Simulation summary

rev-vdW-DF2 gives the CH3C(O)CHC(CH2)O/Ni(111) adsorption system a shortest C–Ni bond length between adsorbate and surface of 2.01 angstrom, a shortest O–Ni bond length between adsorbate and surface of 1.94 angstrom, a maximum C–C bond distance in the adsorbate of 1.51 angstrom and a d_max(C-O) within the adsorbate of 1.36 angstrom.